{"formula": "tetragonal W4MoTa3", "sg": "P4/mmm", "xc": "PET-OMAD-S (machine-learned potential)", "elastic constant C44 [GPa]": 75.79, "Poisson's ratio (Hill average)": 0.355, "longitudinal speed of sound in a polycrystal [km/s]": 4.456, "transverse speed of sound in a polycrystal [km/s]": 2.111, "elastic Debye temperature [K]": 279.0}
{"formula": "NiSnO3", "sg": "R-3", "case": "-2.25% uniaxial strain along [11-20]", "xc": "B3LYP", "net moment [μB/atom]": 0.40}